Computed values

Compound; System; Theory; Remark; Result
AlFI2 adsorbed on Al/Ni-terminated NiAl(110); -; rev-vdW-DF2; "a bond is so stretched that an adsorbate may be little more than its pieces; some starts fell apart, so it may be short-lived"; "nearest surface Ni distance from adsorbate Al 2.30 angstrom; minimum Al-Al bond length between adsorbate and surface 2.76 angstrom; nearest surface Al distance from adsorbate F 1.97 angstrom; nearest surface Ni distance from adsorbate I 2.67 angstrom; nearest surface Al distance from adsorbate I 2.94 angstrom; Al-F bond length of the adsorbed species 1.80 angstrom"
AlH(Me-amd)* on Ni(111); Me-amd: N,N'-dimethylacetamidinate; rev-vdW-DF2; some starts fell apart, so it may be short-lived; "nearest surface Ni distance from adsorbate Al 2.34 angstrom; nearest surface Ni distance from adsorbate N 1.97 angstrom; nearest surface Ni distance from adsorbate C 2.03 angstrom; Al-N bond length of the adsorbed species 1.97 angstrom; maximum C–N bond distance in the adsorbate 1.46 angstrom; Al-C bond length of the adsorbed species 2.51 angstrom"